Simulation summary

CuNiBr4 [No. 7], element: Cu by r2SCAN+U (U by linear response) -> band gap by r2SCAN with its own U alone 1.15 eV
Li4Fe3WO8 [No. 5], element: Fe by r2SCAN+U (U by linear response) -> band gap by r2SCAN with its own U alone 2.57 eV